Relaxed structures from a DFT study of Ge on Si's site near the interface of SiO2 on Si0.75Ge0.25(001) strained to Si

They can include metastable forms and reference structures, such as a clean host or a free molecule. Learned potentials proposed many of the starting structures, and made any amorphous part.

A periodic cell (Ge41H12O138Si225), relaxed in HSE06:
416
Lattice="10.8886 10.8886 0 -10.8886 10.8886 0 0.5327 0.1803 30.2467" pbc="T T T"
O -8.058 8.198 0.171
O 2.827 8.197 0.171
O -2.552 2.711 0.279
O -2.553 13.601 0.274
Si 1.672 7.101 0.608
Si -6.93 9.316 0.632
Si 3.945 9.322 0.642
Si -6.469 15.014 0.639
Si 4.433 15.023 0.644
Si 1.674 17.993 0.61
Si -9.597 12.167 0.725
Si 1.293 12.164 0.71
Si -3.416 7.38 0.779
Si -1.725 9.115 0.753
Si -3.629 12.454 0.772
Si 7.261 12.453 0.779
Si -3.421 18.264 0.781
Si -1.728 19.997 0.756
Si -1.436 3.781 0.853
Si -1.437 14.667 0.859
Si 2.834 5.424 1.858
Si 2.836 16.313 1.857
Si -2.56 5.523 1.986
Si -5.292 8.202 1.952
Si 0.105 8.205 1.974
Si 5.593 8.205 1.951
Si -8.051 10.92 1.974
Si 2.824 10.92 1.982
Si -2.561 16.41 1.991
Si 0.105 19.094 1.978
Si 8.308 10.85 2.107
Si -2.585 10.851 2.103
Si -5.202 13.654 2.056
Si 5.689 13.656 2.061
Si 0.07 2.618 2.187
Si 0.063 13.491 2.183
Si 1.521 4.076 3.322
Si -6.673 6.783 3.267
Si 4.213 6.784 3.266
Si -9.405 9.553 3.348
Si -6.672 12.294 3.325
Si 4.213 12.295 3.322
Si 1.519 14.956 3.314
Si -3.886 4.149 3.402
Si -1.182 6.811 3.38
Si 1.476 9.549 3.351
Si -4.023 9.551 3.41
Si 6.865 9.551 3.41
Si -3.889 15.034 3.404
Si -1.181 17.697 3.383
Si -1.267 12.171 3.523
Si 9.628 12.175 3.52
Si -8.01 8.172 4.662
Si -2.585 8.186 4.717
Si 2.874 8.171 4.662
Si -8.008 13.647 4.719
Si 2.881 13.646 4.717
Ge -5.351 16.339 4.746
Ge 5.542 16.339 4.747
Si -2.587 19.075 4.716
Si -2.572 2.757 4.779
Ge 0.151 5.415 4.755
Ge 0.128 10.82 4.842
Ge -5.373 10.913 4.783
Ge 5.513 10.915 4.78
Si -2.575 13.642 4.784
Ge 0.153 16.295 4.753
Ge 0.136 21.715 4.841
Ge 1.538 6.832 6.133
Si -6.724 9.504 6.136
Si 4.16 9.506 6.132
Ge 1.541 17.716 6.129
Si -1.221 4.066 6.167
Ge -3.94 6.839 6.152
Si -1.273 9.477 6.191
Ge -9.366 12.286 6.163
Ge -3.957 12.294 6.178
Ge 1.521 12.281 6.153
Ge 6.932 12.299 6.17
Si -1.218 14.948 6.171
Si -6.694 14.97 6.156
Si 4.198 14.969 6.152
Ge -3.944 17.727 6.15
Si -1.271 20.371 6.184
Si -2.576 5.424 7.521
Si 2.869 5.444 7.543
Si -5.344 8.197 7.53
Si 0.115 8.152 7.533
Si 5.537 8.2 7.525
Si -8.034 10.866 7.534
Si -2.593 10.88 7.548
Si 2.85 10.868 7.531
Si 8.295 10.886 7.539
Si -5.342 13.645 7.548
Si 5.551 13.648 7.545
Si -2.579 16.311 7.517
Si 2.876 16.33 7.54
Si 0.116 19.041 7.523
Si 0.118 2.739 7.557
Si 0.124 13.614 7.557
Si 1.503 4.079 8.894
Si -1.238 6.79 8.881
Si 4.193 6.838 8.904
Si -3.968 9.53 8.897
Si 1.481 9.508 8.882
Si 6.915 9.537 8.882
Si -6.701 12.268 8.87
Si -1.255 12.258 8.912
Si 4.187 12.27 8.86
Si 9.628 12.27 8.904
Si -3.936 14.964 8.891
Si 1.517 14.954 8.886
Si 6.956 14.966 8.893
Si -1.239 17.681 8.868
Si 4.203 17.72 8.905
Si 1.481 20.393 8.877
Si -2.594 8.153 10.224
Si -2.599 19.051 10.202
Ge 0.116 5.422 10.29
Si 2.838 8.197 10.285
Ge -5.357 10.909 10.275
Ge 0.106 10.855 10.284
Ge 5.525 10.913 10.265
Si -8.026 13.621 10.253
Si -2.598 13.624 10.293
Si 2.884 13.621 10.261
Si 8.29 13.629 10.301
Ge -5.321 16.328 10.267
Ge 0.116 16.294 10.257
Ge 5.579 16.325 10.278
Si 2.842 19.076 10.276
Ge 0.107 21.758 10.264
Si -1.29 9.468 11.64
Si 9.593 9.49 11.605
Si -1.238 4.06 11.7
Si 4.191 4.072 11.651
Ge -3.918 6.823 11.696
Ge 1.498 6.819 11.717
Ge 6.964 6.833 11.67
Si -6.737 9.564 11.669
Si 4.16 9.569 11.673
Ge -9.365 12.251 11.668
Ge -3.994 12.297 11.723
Ge 1.536 12.25 11.662
Ge 6.878 12.298 11.719
Si 4.224 14.949 11.675
Si -1.24 14.955 11.68
Ge 1.508 17.665 11.681
Si 0.143 2.709 13.04
Si -5.356 8.227 12.983
Si 5.545 8.231 12.981
Si -2.644 10.803 13.001
Si 8.229 10.81 12.981
Si 0.149 13.605 13.012
Si 0.038 19.025 12.968
Si -2.561 5.42 13.093
Si 2.909 5.421 13.065
Si 0.039 8.155 13.066
Si -8.044 10.895 13.126
Si 2.858 10.905 13.13
Si -5.408 13.673 13.121
Si -2.571 16.32 13.06
Si 2.917 16.289 13.066
Si 5.511 13.67 13.174
Si -1.235 12.17 14.239
Si 9.609 12.165 14.244
Si 1.412 20.316 14.311
Si 1.553 4.039 14.398
Si 4.259 6.884 14.356
Si -4.035 9.512 14.413
Si 1.426 9.502 14.381
Si 6.88 9.506 14.411
Si 1.56 14.894 14.394
Si -3.975 15.028 14.421
Si -1.26 17.724 14.423
Si 4.249 17.76 14.361
Si -1.268 6.795 14.5
Si -6.733 12.308 14.546
Si 6.968 15.006 14.498
Si 4.156 12.294 14.575
Si 10.89 10.743 15.592
Si -2.598 13.507 15.556
Si 2.809 8.152 15.698
Si -0.067 10.739 15.677
Si 8.37 13.52 15.688
Ge 0.225 16.348 15.677
Si 2.799 19.036 15.696
Ge 0.195 5.397 15.79
Ge -5.183 5.683 15.837
Ge 5.765 5.744 15.83
Si -2.74 8.127 15.801
Si 8.255 8.195 15.801
Ge -5.334 10.91 15.884
Ge 5.58 10.893 15.882
Si 3.011 2.966 15.954
Si 2.933 13.78 16.005
O 1.058 0.874 16.317
O 0.679 11.62 16.837
Si -1.213 14.881 16.774
Si -0.819 3.608 16.959
Si -1.599 9.664 17.036
Si 4.207 4.604 17.082
Si 1.803 6.562 17.096
Si -6.951 9.615 17.086
Si 3.98 9.587 17.092
Si 9.4 9.736 17.085
Si 7.287 12.034 17.13
Si -3.612 12.058 17.105
Si 4.143 15.431 17.087
Si 1.786 17.452 17.093
Si 0.797 2.002 17.449
O 2.303 2.617 17.447
Ge -4.051 7.119 17.517
Ge 6.947 7.147 17.525
O 2.234 13.394 17.497
H -2.136 15.79 17.46
O 3.016 5.601 17.633
O -2.544 10.904 17.587
O 8.356 10.892 17.629
O 2.966 16.448 17.626
H -7.892 10.546 17.763
H 3.044 10.532 17.763
O -0.361 13.947 17.83
Si 0.777 12.807 17.896
H -1.26 3.985 18.312
O -5.842 14.913 18.348
O 1.066 7.214 18.387
O -0.946 8.942 18.36
O -4.075 12.942 18.389
O 6.768 12.888 18.416
O 4.98 14.843 18.352
O 1.066 18.089 18.399
O -0.927 19.827 18.403
Si -5.6 8.565 18.627
Si 5.35 8.558 18.633
O 0.295 1.238 18.781
O -3.362 4.448 19.117
O -1.335 6.397 19.119
Si -0.299 7.655 19.12
Si -4.573 14.292 19.126
Si 6.295 14.276 19.094
Si -0.265 18.559 19.173
O -3.341 15.335 19.301
O -1.289 17.299 19.263
Si -2.901 5.995 19.363
O -4.979 9.852 19.45
Si -2.867 16.893 19.437
O 5.919 9.863 19.47
O 4.765 7.536 19.78
O -6.187 7.559 19.786
Ge 0.166 12.179 20.122
Si 0.01 1.258 20.366
O 0.102 8.1 20.614
O -1.553 12.096 20.588
O -5.1 13.932 20.587
O 5.853 13.992 20.603
O 0.189 19.064 20.637
O 9.311 12.07 20.728
O 0.832 10.685 20.806
O 0.629 2.629 20.915
O -3.111 6.283 20.958
Si -5.21 10.406 20.961
Si 5.625 10.419 20.968
O -10.194 10.808 20.982
O 4.647 11.697 21.03
O 0.67 13.616 20.97
O -3.15 17.269 21.002
O -6.255 11.63 21.065
O -7.671 13.806 21.266
O 3.278 13.901 21.258
Si -6.291 7.682 21.402
Si 4.558 7.683 21.384
Si 0.087 9.442 21.524
O -3.8 10.927 21.503
Si -6.208 13.192 21.482
Si 4.721 13.252 21.479
O 1.596 4.964 21.641
O 7.032 10.877 21.588
Si 0.052 20.347 21.608
O 3.038 7.26 21.719
O 1.642 15.925 21.689
Si 1.755 3.345 21.812
O -5.845 9.183 21.819
O 4.902 9.218 21.785
O 9.356 9.712 21.85
O -1.472 9.779 21.799
Si 8.586 11.133 21.847
Si -2.238 11.2 21.75
Si 1.814 14.301 21.842
O 3.078 18.223 21.812
O -5.33 6.645 22.169
O 5.522 6.714 22.231
Si -3.835 6.096 22.401
Si -3.876 17.026 22.432
Si 2.33 6.075 22.557
Si 2.368 17.019 22.62
O -3.867 4.547 22.883
O 0.811 9.156 22.933
O -3.928 15.46 22.857
O -5.692 13.418 22.999
O 5.231 13.431 23.004
O 0.782 20.07 23.01
O -2.129 11.895 23.204
O 1.479 2.838 23.316
O 8.739 11.833 23.286
O 1.601 13.772 23.349
O 3.47 5.252 23.355
O 3.511 16.184 23.398
O -3.145 6.964 23.582
O -3.177 17.856 23.633
O 1.341 6.705 23.657
O 1.372 17.629 23.727
Si -4.689 14.391 23.817
Si 6.227 14.393 23.843
H 1.936 3.243 24.057
Si 0.679 8.098 24.138
H 2.056 14.188 24.084
Si 0.667 18.996 24.206
O -0.852 7.796 24.47
O -0.865 18.667 24.5
O -3.665 13.457 24.637
Si -2.759 12.117 24.665
Si 8.103 12.092 24.737
O 7.222 13.444 24.684
Si 3.925 5.117 24.887
Si -2.278 7.246 24.919
O -5.554 15.234 24.896
O 5.372 15.253 24.913
Si 3.964 16.029 24.925
Si -2.293 18.125 24.957
O -3.647 10.82 25.118
O 7.199 10.804 25.171
O 1.387 8.68 25.45
O 1.347 19.585 25.527
O 2.746 4.22 25.555
O 4.069 6.57 25.559
O 2.786 15.128 25.586
O 4.104 17.481 25.596
O -2.122 5.851 25.744
O -1.527 12.367 25.683
O 9.336 12.333 25.752
O -2.131 16.723 25.763
O -2.921 8.387 25.88
O 7.963 8.376 25.928
O 5.448 8.831 25.967
O -5.425 8.866 25.966
Si -3.975 9.592 26.133
H 2.851 10.63 26.114
H -8.045 10.65 26.109
Si 6.887 9.563 26.171
O 0.766 2.698 26.402
O 0.782 13.6 26.399
Si 2.15 9.455 26.642
Si -6.317 7.701 26.674
Si 4.545 7.662 26.653
Si -8.731 9.486 26.677
Si -0.717 13.136 26.839
Si -0.728 2.249 26.874
Si 2.039 3.579 26.856
Si 2.051 14.477 26.866
O -1.524 3.63 27.203
Si -1.902 5.212 27.214
O -1.519 14.505 27.207
Si -1.905 16.083 27.23
O -7.626 8.438 27.278
O 3.237 8.398 27.261
O -3.94 10.232 27.63
O -7.764 13.525 27.582
O 3.132 13.531 27.597
O 6.915 10.2 27.667
O -5.585 15.047 27.664
O 5.298 15.078 27.67
O 1.63 4.788 27.833
O 5.394 6.837 27.771
O -5.473 6.878 27.798
O 1.081 9.949 27.756
O 1.631 15.682 27.843
O 1.117 20.886 27.809
O -0.693 6.041 27.934
O -0.701 16.919 27.95
O -3.275 5.391 28.039
O -5.523 12.349 28.001
O 5.387 12.37 27.998
O -0.542 1.205 28.106
O -0.547 12.067 28.053
O -3.28 16.261 28.053
Si -6.317 13.727 28.264
Si 4.583 13.744 28.266
Si -4.859 16.344 28.334
Si 6.038 16.369 28.341
Si -4.717 11.137 28.722
Si 6.157 11.145 28.738
Si 0.586 5.543 28.8
Si 0.139 10.779 28.773
Si 11.023 10.792 28.813
Si 0.585 16.431 28.81
O -0.955 9.767 29.425
O 9.927 9.758 29.424
O 1.394 6.736 29.527
O -5.748 10.192 29.543
O 1.392 17.631 29.53
H -3.162 7.319 29.593
O 5.105 10.226 29.559
H -3.165 18.198 29.596
O -3.657 11.84 29.71
O 7.229 11.836 29.721
O -6.482 14.04 29.845
O 4.427 14.048 29.849
O 0.023 4.479 29.866
O 0.034 15.368 29.881
O -5.106 16.262 29.94
O 5.801 16.271 29.948
H 2.375 2.39 29.986
H 2.399 13.309 30.018
O -9.952 11.262 30.13
O 0.981 11.272 30.055
